First-principles data

Formula, Symmetry, Method, Remark, ΔH_f [eV atom⁻¹]
TaBaSbO6, #149, MS2, -, -2.47
GaScY6N8, #10, WC, doubtful: it includes the strain energy of another functional's geometry, -1.64
Mn4WTa5, #123, PBEsol, -, -0.20
GaNiTa, #189, WC, doubtful: it includes the strain energy of another functional's geometry, -0.35